Simulation summary

amorphous multicomponent oxide with In, Ga and Zn cations in a mole ratio of 3:1:2, defect-free by HSE06 ΔSCF on r²SCAN geometries (remark: such values missed their lab check; a learned potential made the glass) => change in the mean binding-energy difference O 1s less In 3d (relative to crystalline In2O3, highest of 7 quenched samples) 0.09 eV, sample-to-sample variation (1σ) of the shift in the average O 1s minus In 3d binding-energy separation for 7 quenched samples 0.06 eV, change in the mean binding-energy difference O 1s less Zn 2p (relative to crystalline ZnO, mean over 7 quenched samples) -0.36 eV, change in the mean binding-energy difference O 1s less Zn 2p (relative to crystalline ZnO, lowest of 7 quenched samples) -0.44 eV, change in the mean binding-energy difference O 1s less Zn 2p (relative to crystalline ZnO, highest of 7 quenched samples) -0.28 eV, sample-to-sample variation (1σ) of the shift in the average O 1s minus Zn 2p binding-energy separation for 7 quenched samples 0.05 eV
CHNH* fragmentation step giving CH* + NH* on a HfN(100) slab with an Hf/N mixed termination by rev-vdW-DF2 (remark: this method missed its lab check; the program warned about an electronic state; a much lower path may exist) => transition-state energy relative to the adsorbed reactant 2.06 eV
Cu$_2$O [Pn$\bar{3}$m], Cr substituting for Cu by r²SCAN with HSE06 band edges (remark: this method missed its lab check) => maximum stable charge state 1 e, lowest thermodynamically stable charge state 0.00 e
bare (111) face of CoSi$_2$ whose outermost trilayer is Si–Co–Si, etch step HBr(g) → Br (on 1 Co and 1 Si) + H (on 1 Co and 1 Si) (HBr breaking its H-Br bond), 1.10 nm² cell by RPBE//r²SCAN+rVV10 (remark: not checked against measurements) => pre-reaction adsorption energy, negative for a bound state 0.02 eV, E(product) − E(separated reactants) -1.15 eV
organosilicate glass (SiCOH) with CH3/Si = 2/3 (Si$_{27}$C$_{18}$O$_{45}$H$_{54}$ model), reaction Si-O + NH3 → Si-NH2 + H-O of one molecule with one Si-O bond, lowest found in a search over such bonds by PBE0-D3(BJ) on r²SCAN+rVV10 geometries (remark: the same calculation in r2SCAN+rVV10 missed its lab check on reaction energies; the glass is a bond-switching model) => energy of the product minus that of the free molecule plus the empty glass 0.05 eV
decomposition of adsorbed CHCHCHCHCHCH to adsorbed CHCHCHCH and adsorbed C$_2$H$_2$ on the Mo(110) surface by harmonic transition-state theory on optB88-vdW//rev-vdW-DF2 (remark: the same calculation in rev-vdW-DF2 missed its lab check on barriers) => log10 k$_{fwd}$ (s⁻¹) at 200 °C 8.0, log10 k$_{fwd}$ (s⁻¹) at 300 °C 8.9, log10 k$_{fwd}$ (s⁻¹) at 400 °C 9.6, log10 k$_b$ (s⁻¹ per site, unit coverages) at 300 °C -0.9
bare Ru(0001) slab, reaction [C2H3O2]* + Hf(NMe2)4 → NMe2* + [C2H3O2]Hf(NMe2)3* (Hf(NMe2)4 = tetrakis(dimethylamido)hafnium) at a full inhibitor layer of acetic acid (bound by AcOH → C2H3O2* + ½ H2; 7.6 per nm²), less one molecule per cell,, 1.57 nm² cell by r²SCAN+rVV10 (remark: not checked against measurements; a product has no bond to the surface, and might desorb) => ΔE, separated reactants → adsorbed products -0.76 eV
gaseous TiI2, name: titanium diiodide by binary-encounter-Bethe (BEB) theory on Hartree-Fock orbitals with an ωB97M-V threshold (remark: not checked against measurements; Hartree-Fock's electronic state may differ from DFT's) => ionization rate constant K$_{iz}$ for Maxwellian electrons at T$_e$ = 2 eV 1.6e-15 m³/s, ionization rate constant K$_{iz}$ for Maxwellian electrons at T$_e$ = 3 eV 9.2e-15 m³/s, ionization rate constant K$_{iz}$ for Maxwellian electrons at T$_e$ = 5 eV 4.3e-14 m³/s, ionization rate constant K$_{iz}$ for Maxwellian electrons at T$_e$ = 10 eV 1.6e-13 m³/s
diffusion of the B interstitial or interstitialcy along the Σ5 (210)[001] symmetric tilt grain boundary in diamond-cubic Si, charge 0 by DFT-PBEsol (remark: not checked against measurements) => migration barrier along [001] 1.09 eV, migration barrier along [1$\bar{2}$0] 1.11 eV, migration barrier along the easiest direction, referenced to bulk 0.36 eV, migration barrier in the easiest direction minus the bulk's, plus the segregation energy -0.25 eV
InGaZnO$_4$ [P2/m], complex of the H interstitial and Sn substituting for Ga, with its cations ordered, net spin 1 μB at charge +1 and 0 μB at charge 0, in a metastable form at charge 0 by hybrid DFT (HSE06) (remark: one charge is never the lowest (negative U); the pair isn't bound at some charges; one vibration describes it poorly; from an extrapolated curve; such barriers missed their lab check, and real ones can be far lower) => electron capture barrier from Marcus theory (initial charge state +1) 0.24 eV, Marcus barrier for valence-band hole capture by the 0 charge state 0.13 eV
reaction Al(C2H5)3* → Al(C2H5)2* + C2H5* on Al/Ni-terminated NiAl(110) precovered with 3.2 C2H5 per nm², 0.94 nm² cell by r²SCAN+rVV10//rev-vdW-DF2 (remark: the same calculation in rev-vdW-DF2 missed its lab check on clean surfaces' barriers; the saddle has no imaginary mode on a rigid slab) => transition-state energy relative to the adsorbed reactant 0.23 eV, transition-state energy relative to the gas-phase reactant -1.14 eV, transition-state destabilization relative to the clean surface, both energies referenced to the gas (positive = less stable) 0.04 eV
CH$_3$CHCH$_2$(ads) → CH$_3$CHCH(ads) + H(ads) on hexagonal MoSi$_2$(10$\bar{1}$1) (Si termination) by rev-vdW-DF2 (remark: this method missed its lab check) => transition-state energy relative to the adsorbed reactant 0.73 eV, transition-state energy relative to the gas-phase reactant -0.67 eV
amorphous oxide of In and Zn in the atomic ratio 1:3, Zn atom (bonded to 4 O; 3.82 Å from the defect) at an O vacancy (charge 0; the missing O was bonded to 1 In and 3 Zn; nearest metals Zn at 1.7 Å, In at 1.9 Å, Zn at 1.9 Å, Zn at 2.2 Å and Zn at 3.0 Å) by DFT (r2SCAN) (remark: not checked against measurements; a learned potential made the glass; it may ionize in a larger cell; with the core hole its sign may differ) => initial-state ΔBE(Zn 1s) vs. the Zn mean in the defect-free film 0.20 eV, ΔE$_B$(Zn 1s, initial state) with respect to the same site in the defect-free cell 0.03 eV
gaseous SiH3SiH, name: silylsilylene by B2GP-PLYP-D3(BJ)//ωB97X-D3(BJ) (remark: not checked against measurements) => EA_vert 1.44 eV, adiabatic EA 1.57 eV, vertical detachment energy (VDE) of the anion 1.66 eV
YF$_3$(010) facet, reaction Y* + 3 F* + 2 C2H6(g) → Y vacancy + YF(C2H5)2(g) + 2 HF(g) at a top Y atom (originally bonded to 8 F), 1.66 nm² cell by HSE06-D3(BJ)//r²SCAN+rVV10 (remark: r2SCAN+rVV10 missed its lab check on which materials etch) => total reaction energy per atom removed 11.22 eV
aqueous conversion of [Fe(C4H3O6)(H2O)3] (octahedral, sextet, ligand bound by 1 alcohol O and 2 carboxyl O, protonated at alcohol O) to [Fe(C4H4O6)(OH)(H2O)2] (octahedral, sextet, ligand bound by 1 alcohol OH and 2 carboxyl O, protonated at alcohol O and coordinated alcohol O), balanced by liquid water; ligand, in any protonation state: L-tartrate by PBE0-D3(BJ)/SMD//B3LYP-D4 with no outer waters (remark: not checked against measurements) => standard-state Gibbs free energy change (25 °C) 11.3 kJ mol⁻¹
Al [Fm-3m], Mg-O pair (Mg on Al's site and interstitial O), 108-site supercell by RPBE on rescaled r²SCAN geometries (remark: not checked against measurements; takes r2SCAN's k-mesh correction, which is too large for this functional) => binding energy (most stable structure identified, positive for attraction and negative for repulsion) 0.214 eV
r-TiO$_2$ (rutile phase), (100) film strained 25% of the way to the lattice of MoO2, space group Pnnm, the ideal rutile cell's axes, single domain at 0 K and fixed strain by DFT (LDA) (remark: the same calculation in r2SCAN+rVV10 missed its lab check; undoped rutile TiO2 comes out much too soft) => orientationally averaged static dielectric constant 199, static dielectric constant perpendicular to the film 156, static ε$_r$ (E ∥ a) 156, total (electronic + ionic) dielectric constant along b 194, static dielectric constant along c 249
XeF$_2$/c-TaN(100), clean surface, distorted, coverage 0.65 per nm², reacted: split into Xe (on Ta) and 2 × F (on Ta), 2 Xe-F bonds opened by vdW-DF2 (remark: the thin slab distorts; the surface is metastable, as it has a lower form) => shortest F-Ta bond length between adsorbate and surface 1.95 Å
H interstitial in amorphous In$_2$O$_3$, mean over samples, Fermi level at the conduction band minimum, against ½H2 by HSE06 (relaxed in HSE06) (remark: a learned potential made the glass; the activation energy is too high, to judge by measurements) => E$_f$ + E$_m$ (lowest formation energy, long-range migration barrier), q = +1 -0.31 eV
gas-phase dissociative ionization e⁻ + tBuCOOH → (CH3)3CCO2 + H⁺ + 2 e⁻, parent molecule: pivalic acid by ωB97M-V//ωB97X-D3(BJ) => 0 K thermochemical threshold energy 18.11 eV
gaseous BMe2(StBu)⁺, doublet, cation of: (tert-butanethiolato)dimethylborane by ωB97X-D3(BJ) => zero-point energy 5.465 eV
elementary step cyclo[CH(CH$_3$)CH$_2$CH$_2$CH$_2$CH$_2$]* → cyclo[C(CH$_3$)CH$_2$CH$_2$CH$_2$CH$_2$]* + H* on the Rh(111) surface by rev-vdW-DF2 (remark: not checked against measurements) => ΔE of reaction with adsorbates at infinite separation 0.09 eV
4H-SiC [P6$_3$mc], complex of a Si vacancy and F substituting for C, 4H polytype, charge 0, spin 1/2, on the hexagonal site of C and the quasi-cubic site of Si, about C1 symmetry, nucleus: C with 3 Si at 1.78 to 1.80 Å, 3.34 Å from the atom with the most spin by PBEsol on HSE06 geometries => isotropic HFCC for ¹³C 44.7 MHz, ¹³C anisotropic hyperfine parameter b (A∥ = a + 2b) 20.8 MHz, net unpaired spin inside the atomic Voronoi polyhedron 0.237 electrons
fluorinated α-Al$_2$O$_3$ (0001) surface with an F coverage of 15.3 nm⁻², reaction Al(hfac)* + F* + Hhfac(g) → Al(hfac)2* + HF(g) at a top Al atom (originally bonded to 3 O and 3 F), 1.37 nm² cell by rev-vdW-DF2//r²SCAN+rVV10 (remark: not checked against measurements; a state may be metastable) => ΔE of ligand uptake -0.04 eV
free-standing (0001) film of 4 cation layers cut from layered hexagonal (P63/mmc) ZnO, indexed on a 3.4 × 3.4 × 4.4 Å cell, bare by HSE06 on r²SCAN+rVV10 geometries (remark: not checked against measurements) => E$_{surf}$ (mean of both faces) 0.38 J/m2, formation energy E$_f$ with respect to bulk wurtzite (P63mc) 250.9 meV per cation, energy of the crystal that it was cut from relative to the bulk wurtzite (P63mc) phase 132.1 meV per cation, unsigned vacuum potential jump ΔV$_{vac}$ between opposite faces 0.00 eV
wurtzite AlN, complex of an Al vacancy and Zr substituting for Al, in its lowest form at each charge by hybrid DFT (HSE06) (remark: not checked against measurements) => relaxation volume in charge state -2 with the Fermi level at the valence band maximum 10.8 Å3, relaxation volume ΔV$_{rel}$ of the -2 charge state, Fermi energy at the conduction band edge -3.2 Å3, rate of change of the formation energy with equibiaxial tensile strain in (001), charge -2, Fermi level at the top of the valence band -651 meV/%, minimum ∂E$_{form}$/∂ε over orientations, uniaxial tension along [100] with lateral relaxation, charge state -2, Fermi level at E$_v$ -250 meV/%, formation energy change per unit tensile strain under [100] uniaxial stress, highest value over orientations, q = -2, E$_F$ at the valence band maximum -222 meV/%
alpha-cristobalite SiO$_2$ (101) surface bearing 4.9 F per square nanometre, ligand transfer F* + AlCl(CH3)2 → CH3* + AlFCl(CH3), which hands CH3 to a top Si atom (originally bonded to 3 O and 1 F), 1.63 nm² cell by transition-state theory on RPBE//r²SCAN+rVV10 (remark: r2SCAN+rVV10 missed its lab check on barriers; a higher saddle may lie on the way) => log10(rate/s⁻¹) per free site, from the gas at 1 Torr and 150 °C -15.2, log10(rate/s⁻¹) per free site, from the gas at 1 Torr and 250 °C -12.4, log10(rate/s⁻¹) per free site, from the gas at 1 Torr and 350 °C -10.6
CHCHCH* fragmentation step giving C$_2$H$_2$* + CH* on an IrAl(110) slab with an Al/Ir mixed termination by harmonic transition-state theory on rev-vdW-DF2 (remark: this method missed its lab check on barriers; a much lower path may exist) => log10 k$_{fwd}$ (s⁻¹) at 200 °C -0.8, log10 k$_{fwd}$ (s⁻¹) at 300 °C 1.5, log10 k$_{fwd}$ (s⁻¹) at 400 °C 3.2, log10 k$_b$ (s⁻¹ per site, unit coverages) at 300 °C 2.6
an interstitial N2 molecule in amorphous In-Ga-Zn oxide (In:Ga:Zn = 5:1:3), at a site beside a void where it rests at charge 0 as an N2 molecule, with N bonded to Zn at 2.18 Å, and N bonded to In at 2.53 Å, Fermi level at the conduction band minimum, against N2 gas by DD-PBE0 (remark: a learned potential made the glass; not checked against measurements; without dispersion; one site in one model) => energy of formation for charge state 0 1.79 eV
baddeleyite-type HfO$_2$, Se substituting for O, on the O site with 3 Hf neighbours at a mean 2.08 Å, net spin 1 μB at charge +1 and 0 μB at charge 0 by hybrid DFT (HSE06) (remark: it has rearranged away from the named sites; one charge is never the lowest (negative U)) => ε(+1/0) − E$_v$ 1.98 eV, E$_c$ − ε(+1/0) 3.74 eV
gas-phase dissociation PdMe2 → PdMe + CH3 by B2GP-PLYP-D3(BJ)//ωB97X-D3(BJ) (remark: not checked against measurements) => bond strength (BDE, 0 K) 2.26 eV